Calculated properties

Formula & Space group & Case & Functional & Remark & Result \\
\hline
rupture of the Si–N linkage of the Si(OH)$_{2}$-NH moiety in a ring-shaped silicon nitride model cluster, Si(OH)$_{2}$NH(SiH$_{2}$NH), by the HF$_{2}$⁻ ion in water & - & 3 added explicit waters, c(etchant) = 1 mol/L, along the associative path & LC-ωPBE-D3(BJ)/SMD//B3LYP-D4 & this method missed its lab check; ωB97M-V's Si-N barriers are far below those from measured etch rates & largest free energy barrier at 25 °C measured from the reactants or any preceding minimum 44.1 kJ mol⁻¹; log10 of the Eyring rate constant per bond (s⁻¹) at 25 °C and 1 M etchant 5.1 \\
ZB GaN containing 25% magnesium and 25% hafnium (cation basis) & - & no applied stress, one SQS realization with cell contents Ga$_{24}$Mg$_{12}$Hf$_{12}$N$_{48}$ & r2SCAN+rVV10 & - & cell volume per cation 25.18 Å^3 \\
hydroxylated monoclinic ZrO$_{2}$($\bar{1}$11) with 4.5 bridging OH nm⁻² & - & reaction O-H* + SiMe3(NMe2) → O-SiMe3* + HNMe2 (SiMe3(NMe2) = (dimethylamino)trimethylsilane), A = 1.33 nm² per cell & optB88-vdW//r2SCAN+rVV10 & r2SCAN+rVV10 missed its lab check on barriers; includes a rearrangement of the surface & activation barrier relative to the adsorbed state 0.80 eV \\
gas-phase reaction CH3NNH → CH3 + NHN & - & - & ωB97M(2)//PBE0-D3(BJ) & - & reaction enthalpy Δ$_{r}$H at T = 298 K 219.1 kJ mol⁻¹ \\
H at an interstitial site in a-Ga$_{2}$O$_{3}$ & - & mean over 5 sites with 3 Ga around the hydroxyl's O, Fermi level at the conduction band minimum, against ½H2 & hybrid DFT (HSE06) & a learned potential made the glass; not checked against measurements & E$_{f}$ (q = +1) 0.30 eV \\
monoclinic hafnium oxide & - & C in an interstitial position (C$_{i}$), net magnetization 1 μB (q = -3), 0 μB (q = -4), metastable geometry for q = -4 & hybrid DFT (HSE06) & one charge is never the lowest (negative U); the same atoms are lower as another defect; the host also self-traps holes; such values missed their lab check & emission FWHM at 0 K for hole capture in charge state -4 0.44 eV \\
reaction TaCl$_{2}$(g) + e⁻ → TaCl⁺(g) + Cl⁻(g) + e⁻ & - & - & r2SCAN-D4//ωB97X-D3(BJ) & not checked against measurements; a ground state's spin is unsure & thermochemical threshold at 0 K 9.04 eV \\
amorphous In-Ga-Zn oxide (In:Ga:Zn = 1:3:2) & - & O atom (bonded to 2 Ga and 1 Zn; 2.75 Å from the defect) at an O vacancy holding one H (charge -1; as H on metal; the missing O was bonded to 1 In, 1 Ga and 2 Zn; nearest metals Ga at 1.5 Å, Zn at 1.9 Å, Zn at 2.6 Å, In at 2.7 Å and Ga at 3.6 Å) & DFT (r2SCAN) & not checked against measurements; a learned potential made the glass; it may ionize in a larger cell; metals trap two of the electrons, and in HSE06 such forms are almost never as stable as charge +1; without the cell's charged background, about 0.2 eV higher per unit of positive charge; with the core hole its sign may differ & O 1s XPS binding energy shift (initial-state approximation) referenced to the mean of all O sites in the defect-free film 0.19 eV; initial-state O 1s core-level binding energy shift relative to the same atom in the defect-free structure -0.23 eV \\
As DB [one Al, one Ga, one In back-bonded] near the Al$_{2}$O$_{3}$/As-terminated In$_{0.5}$Ga$_{0.5}$As(001) interface & - & 1.0 Å into the In0.5Ga0.5As from interface 2, the lower As-terminated (001) face of In0.5Ga0.5As against Al2O3, total charge 0, reaction: As-H + H′2 → As-H′ + HH′ & DFT (r2SCAN) & one path at one site in one model; an end point may not be fully relaxed; not checked against measurements & reaction energy 0.00 eV \\
wurtzite-phase AlN(0001) layer between two niobium (110) contacts held at the same potential & - & t$_{FE}$ = 8 cation layers, Nb (bcc) strained to the FE, abrupt interfaces, single domain & LDA on r2SCAN+rVV10 geometries & not checked against measurements & out-of-plane electric field E$_{z}$ inside the film (negative if antiparallel to P) 2.5 MV/cm \\
BH$_{2}$* → BH* + H* on Mo(110) & - & - & RPBE//rev-vdW-DF2 & not checked against measurements & reaction energy for separately adsorbed reactants and products 0.12 eV \\
F⁻ production by DEA to gas-phase BFBr with BBr as the neutral fragment & - & - & B2GP-PLYP-D3(BJ)//ωB97X-D3(BJ) & not checked against measurements & thermochemical threshold at 0 K 2.22 eV \\
hexagonal ruthenium (Ru) & P6$_{3}$/mmc & F in an interstitial position (F$_{i}$), p(F$_{2}$) = 1 bar, compound formation neglected & DFT (r2SCAN) & not checked against measurements & log₁₀ solubility of F (F/host atomic ratio) at 100 °C -47.2; log₁₀ solubility of F (F/host atomic ratio) at 400 °C -28.2; log₁₀ solubility of F (F/host atomic ratio) at 800 °C -19.3 \\
O-site N in amorphous In-Zn mixed oxide ([In]:[Zn] = 1:5) & - & fourfold oxygen site, bonds before substitution 1.90, 1.91 and 1.92 Å to Zn and 2.30 Å to In, ε$_{F}$ at the CBM, ½N$_{2}$ and ½O$_{2}$ as references & DD-PBE0 & a learned potential made the glass; not checked against measurements, and a related check on crystals missed; one site in one model; may include the glass's own relaxation & E$_{f}$ (q = +1) 6.07 eV; E$_{f}$ (q = -1) 3.68 eV \\
a-Si$_{3}$N$_{4}$ with 4.3 NH$_{2}$/nm² and 4.3 NH/nm² & - & reaction Ru(tmm)(CO)3 → Ru(tmm)(CO)2* + CO (Ru(tmm)(CO)3 = tricarbonyl(trimethylenemethane)ruthenium) at a full inhibitor layer of methanesulfonic acid (bound by MeSO3H + NH2* → CH3SO3* + NH3; 3.4 per nm²), A = 1.16 nm² per cell & r2SCAN+rVV10 & not checked against measurements; from a constrained structure, not a true saddle; its edge-sharing tetrahedra may be unusually reactive; one patch of a glass that a learned potential made; the slab has a lower form & energy of the transition state with respect to the separated reactants 3.24 eV; activation barrier relative to the adsorbed state 3.91 eV; E$_{TS}$(inhibited) − E$_{TS}$(uninhibited), each at its best site 2.32 eV \\
AsH$_{2}$⁺ + OH + 2e⁻ channel in electron ionization of gas-phase AsH$_{2}$(OH) & - & - & B2GP-PLYP-D3(BJ)//ωB97X-D3(BJ) & not checked against measurements & thermochemical threshold at 0 K 12.58 eV \\
amorphous In-Zn oxide (In:Zn = 1:1) & - & Zn atom (bonded to 4 O; 3.50 Å from the defect) at interstitial H (charge -1; as a hydroxyl; nearest metals Zn at 2.7 Å, In at 2.7 Å, In at 2.8 Å, Zn at 2.8 Å and In at 3.0 Å) & HSE06 on r2SCAN geometries & such values missed their lab check; a learned potential made the glass; it may ionize in a larger cell; metals trap two of the electrons, and in HSE06 such forms are almost never as stable as charge +1; includes a lasting rearrangement of the glass; the sign means little, as η is near 1 & C_Q(⁶⁷Zn) 22.5 MHz \\
Si(111) whose top-layer Si atoms each carry one H & - & etch step (*Si)SiH3 + H2O(g) → *SiH + SiH3(OH)(g) (H2O breaking the last Si-Si back bond), surface area of 1.15 nm² per cell & transition-state theory on rev-vdW-DF2//r2SCAN+rVV10 & r2SCAN+rVV10 missed its lab check on barriers & log10 of the rate per vacant site in s⁻¹ for barrier crossing from the gas phase, 1 Torr and 25 °C -19.0; log10 of the rate per vacant site in s⁻¹ for barrier crossing from the gas phase, 1 Torr and 250 °C -9.9; log10 of the rate per vacant site in s⁻¹ for barrier crossing from the gas phase, 1 Torr and 600 °C -4.9; log10 of the surface reaction rate constant in s⁻¹ at 25 °C, from the adsorbed state -12.1 \\
orthorhombic HfSb & Cmcm & crystal structure from r²SCAN, cell edges a, b, c in order of increasing length & r2SCAN with spin–orbit coupling & - & areal ballistic conductance for transport normal to the (001) plane 0.222 ×10¹⁵ S/m²; areal ballistic conductance for transport normal to the (100) plane 0.279 ×10¹⁵ S/m²; areal ballistic conductance for transport normal to the (010) plane 0.243 ×10¹⁵ S/m²; areal ballistic conductance for transport normal to the (110) plane 0.271 ×10¹⁵ S/m²; areal ballistic conductance for transport normal to the (101) plane 0.273 ×10¹⁵ S/m²; areal ballistic conductance for transport normal to the (011) plane 0.239 ×10¹⁵ S/m² \\
Si$_{0.5}$Ge$_{0.5}$(100)(2×1) with one H at each end of every dimer, after taking up 0.8 × 10¹⁴ HF/cm² & - & recoil ejection of H from the surface, single recoil event of 3.333 eV, outermost H knocked outward at 0° to the surface normal, 1 H-Ge bond to the substrate, 1.22 nm² supercell at 0 K & r2SCAN molecular dynamics & - & potential energy change at 2.26 fs 1.04 eV; potential energy change at 5.26 fs 2.29 eV; potential energy change at 9.73 fs 2.82 eV; potential energy change at 16.03 fs 3.04 eV \\
NiSi2 & Fm-3m & free-standing 0.62 nm thick (111) film, 6 atomic layers, both faces Si-terminated and cut 0.78 Å above the next Ni layer, with 8 O atoms/nm² adsorbed in an ordered layer on the top face & DFT (r2SCAN) & - & relaxed interlayer spacing d_1,2 (layers numbered from the top) 0.760 angstrom; relaxed interlayer spacing d_2,3 (layers numbered from the top) 0.806 angstrom; relaxed interlayer spacing d_3,4 (layers numbered from the top) 1.543 angstrom \\
the aqueous cleavage of the Si-N bond of Si(NHSiH3)3-NH2 (a cluster model of silicon nitride) by water (helped by F⁻) & - & 3 further explicit waters, etchant at 1 mol/L, associative path & r2SCAN-D4/SMD//B3LYP-D4 & this method missed its lab check; the change with temperature is unreliable; ωB97M-V's Si-N barriers are far below those from measured etch rates & log10 of the Eyring rate constant per bond (s⁻¹) at 80 °C and 1 M etchant -2.4 \\
Y-doped wurtzite AlN with Y on 8.33% of cation sites, confined to alternate (0001) planes & - & no applied stress or strain, modeled with an Al$_{44}$Y$_{4}$N$_{48}$ cell & DFT (r2SCAN) & - & κ$_{⊥}$ (static, perpendicular to c, fixed strain) 8.55; low-frequency dielectric constant for E ∥ c, clamped cell 9.95 \\
InP (space group F-43m) doped with 7.3×10²⁰ cm⁻³ Be occupying 3.7% of the In sublattice & - & ordered neutral dopants, r2SCAN+rVV10 lattice parameters of the pristine host, spin-orbit coupling neglected & DFT (r2SCAN) & the same calculation in HSE06 missed its lab check & ΔE$_{BM}$ (pristine host, rigid-band model, equal hole density) 0.359 eV; rigid-band m*$_{opt}$ of the dopant-free host at matched hole concentration 0.517 m₀; bare plasma energy for the same number of holes in the rigid bands of the undoped host 1.39 eV \\
gaseous AgCp⁺ & - & doublet, cation of: (cyclopentadienyl)silver & ωB97X-D3(BJ) & - & center-to-ligand d$_{min}$(Ag–C) 2.341 angstrom; maximum centre-to-ligand Ag–C distance 3.443 angstrom \\
the gas-phase reaction Mo((CH3)3CN)2Cl2 → Mo(CH3C(CH3)N)((CH3)3CN)Cl2 + CH3 & - & - & a collision-limit estimate on PBE0-D3(BJ) with Lindemann falloff & not checked against measurements & log10 of an upper bound on the rate constant in s⁻¹ at 300 °C, in 100 Pa of N$_{2}$ -2.3 \\
the gas-phase dissociative ionization e⁻ + MoO(OH)2 → MoO(OH)⁺ + OH + 2 e⁻ & - & - & r2SCAN-D4//ωB97X-D3(BJ) & not checked against measurements; a ground state's spin is unsure & thermochemical threshold at 0 K 12.41 eV \\
InGaZnO4 (R3m) with Si on 25% of the Ga sites (3.1×10²¹ cm⁻³) & - & crystal with Ga and Zn in separate layers, periodic array of neutral dopants, at the undoped r2SCAN lattice, site symmetry 3m & DFT (r2SCAN) & not checked against measurements & average Si nearest-neighbor distance 1.760 angstrom; min. NN distance of Si 1.708 angstrom; max. Si NN distance 1.856 angstrom; off-site displacement of the silicon atom 0.02 angstrom; mean NN distance d$_{NN}$ of the replaced atom (undoped host) 1.932 angstrom \\
alpha-gallium nitride & - & Pd at the Ga position (PdGa), N↑ − N↓ equivalent to 2 μB at q = +1 and 3 μB at q = 0 & DD-r2SCAN & such values missed their lab check & PL band width W(0 K) for electron capture by the +1 state 0.42 eV \\
gas-phase reaction WOF4 → WOF3 + F & - & - & a collision-limit estimate on ωB97M(2)//PBE0-D3(BJ) & not checked against measurements & log10(k∞,max/s⁻¹) at 200 °C -40.7; log10(k∞,max/s⁻¹) at 300 °C -30.4; log10(k∞,max/s⁻¹) at 400 °C -23.2 \\
interstitial H in amorphous In-Ga-Zn oxide (In:Ga:Zn = 2:3:1) & - & mean over samples & hybrid DFT (HSE06) & a learned potential made the glass; not checked against measurements; the RPA puts such levels lower in energy; some of its traps are shallow in r2SCAN, and may ionise in a larger cell & energy separation E$_{C}$ − E$_{T}$ for the +1/-1 transition between the lowest-energy sites of the two charge states -0.54 eV \\
the gas-phase dissociation GeCl2(NMe2)⁻ → GeCl(NMe2)⁻ + Cl & - & - & ωB97M-V//ωB97X-D3(BJ) & not checked against measurements & dissociation energy at 0 K 4.49 eV \\